Calculated properties

crystal  symmetry  system  theory  remark  result
an isolated pair of neutral Ne and W atoms  -  lowest electronic state found, relative to the separate atoms  scalar-relativistic CCSD(T)  not checked against measurements  interaction potential at an internuclear distance of 0.7 Å 329.0 eV
the gas-phase oxidative addition Ir(EtCp) + CH3OH → IrH(CH3O)(EtCp)  -  -  transition-state theory with Eckart tunneling on PBE0-D3(BJ)//ωB97X-D3(BJ)  the same calculation in ωB97M-V missed its lab check on rates; needs a change of spin, so may be far slower; overstated, as the saddle lies below the reactants; may be far slower at low pressure; strong spin-orbit coupling is left out  base-10 logarithm of the bimolecular rate constant in cm³ molecule⁻¹ s⁻¹ for the singlet path at 100 °C in the high-pressure limit -9.4; base-10 logarithm of the bimolecular rate constant in cm³ molecule⁻¹ s⁻¹ for the singlet path at 200 °C in the high-pressure limit -9.4; base-10 logarithm of the bimolecular rate constant in cm³ molecule⁻¹ s⁻¹ for the singlet path at 300 °C in the high-pressure limit -9.6; base-10 logarithm of the bimolecular rate constant in cm³ molecule⁻¹ s⁻¹ for the singlet path at 400 °C in the high-pressure limit -10.3
(100)-oriented β-ZrF4 surface  -  ligand transfer F* + SiCl2(CH3)2 → Cl* + SiFCl(CH3)2, which hands Cl to a top Zr atom (originally bonded to 6 F), lateral cell area of 1.54 nm²  transition-state theory on HSE06-D3(BJ)//r2SCAN+rVV10  r2SCAN+rVV10 missed its lab check on barriers  log10 of the rate in s⁻¹ at which a free site reacts over the barrier with the gas at 1 Torr, 150 °C -3.3; log10 of the rate in s⁻¹ at which a free site reacts over the barrier with the gas at 1 Torr, 250 °C -2.7; log10 of the rate in s⁻¹ at which a free site reacts over the barrier with the gas at 1 Torr, 350 °C -2.3; log10 of the unimolecular rate constant in s⁻¹ at 150 °C, adsorbed state to transition state -0.3; log10 of the unimolecular rate constant in s⁻¹ at 250 °C, adsorbed state to transition state 2.1; log10 of the unimolecular rate constant in s⁻¹ at 350 °C, adsorbed state to transition state 3.7
the reaction RhCl* → Rh* + Cl* on Rh(211)  -  -  rev-vdW-DF2  this method missed its lab check  forward activation barrier from the adsorbed reactant 0.23 eV
gaseous Fe(CO)4(PH3)  -  name: tetracarbonyl(phosphine)iron  r2SCAN-D4//ωB97X-D3(BJ)  not checked against measurements  vertical photodetachment energy of the anion (loosely associated fragments) 3.22 eV
Re(0001) with 1.0 F per nm² on its terrace  -  etch step *ReO3 + *F → ReO3F(g) (the Re is an adatom, and takes F from the terrace), 1.05 nm² cell  r2SCAN+rVV10  not checked against measurements; a structure isn't fully relaxed  E_rxn to the adsorbed product (lowest-energy configuration found) 0.49 eV; E_des of the product from its lowest-energy adsorbed state found 2.92 eV
the gas-phase dissociation PMe2⁻ → PMe⁻ + CH3  -  -  ωB97M-V//ωB97X-D3(BJ)  not checked against measurements  dissociation energy (T = 0 K) 2.92 eV
Ag  Fm-3m  free-standing 1.03 nm diameter [110] nanowire, 14 atoms per repeat  RPBE on rescaled r2SCAN geometries  this method missed its lab check on elements' work functions  WF 4.04 eV
gaseous RhBr  -  -  ωB97M-V//PBE0-D3(BJ)  spin-orbit coupling is treated only roughly  spin multiplicity 2S+1 of the electronic ground state 3
the aqueous cleavage of the Si-B bond of SiH2(OH)-BH3⁻ (a cluster model of boron-doped silicon) by water  -  3 further explicit waters, in pure water, direct path with no adduct  LC-ωPBE-D3(BJ)/SMD//B3LYP-D4  this method missed its lab check  complexation free energy at 25 °C (reactant complex minus separated reactants) 16.7 kJ/mol; Gibbs energy at 25 °C of the hydrogen-transfer transition state TS1 with respect to the infinitely separated reactants 140.1 kJ/mol; Gibbs free energy of the intermediate (bond intact) relative to the separated reactants at 25 °C 49.9 kJ/mol; Gibbs energy of the second transition state relative to the separated reactants (Si-O forms and Si-B breaks, 25 °C) 63.5 kJ/mol; free energy of the product complex with respect to the isolated reactants at 25 °C -72.0 kJ/mol
gas-phase dissociation Se(OH)(OEt) → Se(OH) + OEt  -  -  r2SCAN-D4//ωB97X-D3(BJ)  not checked against measurements; a structure keeps a stray imaginary mode  bond dissociation energy D_0 2.25 eV
elementary step CH2CH(CH2)O* + O* → CH2CH(CH)O* + OH* on Ir(111)  -  -  r2SCAN+rVV10//rev-vdW-DF2  not checked against measurements  reaction energy with each species adsorbed separately 0.72 eV
Cu2O(100) with 5.6 bridging OH per nm² (a model of copper's native oxide)  -  reaction O-H* + MoOF4 → O-MoOF3* + HF, 1.43 nm² cell, gas at 10 Pa  transition-state theory on HSE06-D3(BJ)//r2SCAN+rVV10  r2SCAN+rVV10 missed its lab check on sticking probabilities; a lower path may exist; an electron probably moves on adsorption; its electronic state is in doubt  log10(r_net / s⁻¹) per site at 150 °C, competing reactions neglected 4.3; log10(r_net / s⁻¹) per site at 250 °C, competing reactions neglected 4.2; log10(r_net / s⁻¹) per site at 350 °C, competing reactions neglected 4.2; log10(r_net / s⁻¹) per site at 450 °C, competing reactions neglected 4.1
non-crystalline SiC hydrogenated to 42 at.% H (cell formula Si40C44H60)  -  one H2 molecule, in the ring of 12 Si and 12 C atoms forming one cell's bottleneck, centred 1.54 Å from the nearest atom of the undisturbed network, closest approach 1.50 Å (H to H)  PBE0-D3(BJ) on r2SCAN+rVV10 geometries  not checked against measurements; the glass is a bond-switching model  percolation barrier for permeation through the glass, measured from the free gas 0.69 eV; diffusion energy barrier ΔE_diff (top of the easiest pathway through the glass, with the lowest-energy site as zero) 0.76 eV
short-circuited W(110)/wurtzite AlN(0001)/W(110) capacitor  -  10 cation layers, mismatch taken up by straining the bcc W, abrupt interfaces, no domain walls  RPBE on r2SCAN+rVV10 geometries  not checked against measurements  internal electric field along the film normal (positive along the polarization) 3.8 MV/cm
the reaction Ti(CH3)Cl* → TiCl* + CH3* on N/Ti-terminated TiN(100)  -  -  harmonic transition-state theory on optB88-vdW//rev-vdW-DF2  the same calculation in rev-vdW-DF2 missed its lab check on barriers  200 °C forward rate constant, log10(k/s⁻¹) -3.7; 300 °C forward rate constant, log10(k/s⁻¹) -0.7; 400 °C forward rate constant, log10(k/s⁻¹) 1.4; log10(k_rev/s⁻¹) at 300 °C, per site at unit coverages 10.5
monoclinic HfO2  P21/c, no. 14  beryllium replacing hafnium, net spin moment: 1 μB for charge -1, 0 μB for charge -2  DD-r2SCAN  it has rearranged away from the named sites; one charge is never the lowest (negative U); the host also self-traps holes; such values missed their lab check  vertical hole photoionization energy of the defect in charge state -1 2.93 eV
the gas-phase addition MoOCl3 + BH3 → MoH(BH2O)Cl3  -  -  transition-state theory with Eckart tunneling on CCSD(T)//ωB97X-D3(BJ)  not checked against measurements; part of the path wasn't followed, so the barrier may be higher; overstated, as the saddle lies below the reactants; may be far slower at low pressure; its basis overbinds saddles with such heavy atoms, so the barrier is probably too low  decadic logarithm of the reaction rate constant in cm³ per molecule per second at 100 °C in the high-pressure limit -13.3; decadic logarithm of the reaction rate constant in cm³ per molecule per second at 200 °C in the high-pressure limit -13.4; decadic logarithm of the reaction rate constant in cm³ per molecule per second at 300 °C in the high-pressure limit -13.4; decadic logarithm of the reaction rate constant in cm³ per molecule per second at 400 °C in the high-pressure limit -13.4
clean W(110) surface  -  Mo(CO)6 adsorbed on a full inhibitor layer of isopropanol (bound by iPrOH → C3H7O* + ½ H2; 4.0 per nm²), lateral cell area: 1.48 nm²  transition-state theory on r2SCAN+rVV10  not checked against measurements; it binds more strongly between the inhibitors; with estimated vibrations  log10 k_des (k_des in s⁻¹) for desorption of the intact molecule at 150 °C 12.3
interstitial O at the coincidence interface of NiAl(110) with Ta-terminated WC-type TaN(0001)  -  one solute atom per 1.51 nm², matched at 13:20 surface cells, rotated by 16.1°, TaN strained by 1.5% and -0.6%  DFT (PBEsol)  the same calculation in r2SCAN missed its lab check; an idealized interface, with no sites tried inside the TaN; the conductor would break within itself first  Rice-Wang embrittlement energy per solute atom, signed negative for embrittlers and positive for cohesion enhancers, solute ending up on the TaN fracture surface -2.48 eV
free-standing ZrO2 slab (parent phase: tetragonal P42/nmc, orientation: (112), cation layers: 8)  -  orientation referred to a 3.6 Å × 3.6 Å × 5.2 Å cell, in-plane strain εxx = εyy = +3%, uncovered faces  LDA on r2SCAN+rVV10 geometries  not checked against measurements; it may have no barrier to the lower form; only metastable  E_surf (mean of both faces, relative to the equally strained crystal) 1.66 J m-2; excess energy over the strain-free bulk monoclinic polymorph (P21/c) 643.3 meV per cation; magnitude of the vacuum-level step across the film 0.01 eV
Hf5Si4  P41212, no. 92  -  rev-vdW-DF2  -  nearest-neighbour Hf-Hf distance 3.020 Å; shortest Hf-Si interatomic distance 2.599 Å; nearest-neighbour Si-Si distance 2.519 Å
the gas-phase dissociative electron attachment e⁻ + GeF4(NH3) → GeF4⁻ + NH3  -  -  PBE0-D3(BJ)//ωB97X-D3(BJ)  not checked against measurements  thermodynamic energy threshold E_thr at 0 K -0.77 eV
isolated Ca⁰–Cr⁰ atom pair  -  spin-polarized (unrestricted), lowest state found  scalar-relativistic MP2  unlike r2SCAN's  2M_S at R = 2 Å 6